First-principles data

NiMn2O4 in Imma by r2SCAN → bulk modulus 183 GPa [expt.: NiMn2O4 (Fd-3m): bulk modulus = 206 GPa]